DFT results

At the rev-vdW-DF2 level, OsC₄O₄ in Ibam shows a harmonic average of the effective mass of holes over crystal directions of 2.163 m₀.

According to DFT-LDA, fcc Ar in Fm-3m (at 8 GPa) (remark: doubtful) has a harmonic average of the effective mass of holes over crystal directions of 1.153 m₀.

At the GLLB-SC level, PbAs₂O₆ in P-31m (at 7.5 GPa) shows a harmonic average of the effective mass of holes over crystal directions of 0.669 m₀.

According to r²SCAN+D3(BJ), C₃H₉ClGe in P2₁/m (at 4 GPa) has a harmonic average of the effective mass of holes over crystal directions of 1.346 m₀.

According to GGA-PBEsol, Sb₂WO₆ in C2/m has a harmonic average of the effective mass of holes over crystal directions of 2.564 m₀.

At the r²SCAN+D3(BJ) level, NbY₃O₇ in Cmcm (+2.4% biaxial strain in the (001) plane) shows a harmonic average of the effective mass of holes over crystal directions of 2.022 m₀, a strain energy of 13.12 meV per atom and a mean biaxial stress (tension positive) of 6.540 GPa.

According to rMGGAC, Ag3TlZrS4 in P-43m (+1% biaxial strain in the (001) plane) has a harmonic average of the effective mass of holes over crystal directions of 0.911 m₀.

According to N12, TiCu₂BaS₄ in I222 (at 1.5 GPa) has a harmonic average of the effective mass of holes over crystal directions of 0.453 m₀.

According to DFT-LDA, baddeleyite-type HfO₂ (-2.25% biaxial strain in the (001) plane) (remark: doubtful) has a harmonic average of the effective mass of holes over crystal directions of 3.123 m₀.

According to r²SCAN+D3(BJ)-ATM, C₄H₁₀N₂O₄ in P2₁2₁2₁ (-1.5% biaxial strain in the (001) plane, other dimensions held) has a harmonic average of the effective mass of holes over crystal directions of 3.892 m₀, a strain energy of 0.800 meV per atom and a mean biaxial stress (tension positive) of -1.148 GPa.

According to r2SCAN meta-GGA, Mg5SSeTe3 in R3m (-1.2% uniaxial strain along [1-100]) has a harmonic average of the effective mass of holes over crystal directions of 0.561 m₀, a strain energy of 0.596 meV per atom and a uniaxial stress σ (positive in tension) of -0.522 GPa.

According to GFN1-xTB (tight binding), Ti₇HfO₁₆ in P1 (-1% uniaxial strain along [001]) has a harmonic average of the effective mass of holes over crystal directions of 2.686 m₀, a strain energy of 0.504 meV per atom and a uniaxial stress σ (positive in tension) of -1.627 GPa.